monoclinic Bi2ClF (space group C2/m) was studied in optB86b-vdW, where its net spin moment equals 0.00 μ_B/atom.

hexagonal CsHg(CO3)F (space group P-6) was studied in r2SCAN, where its net spin moment equals 0.00 μ_B/atom.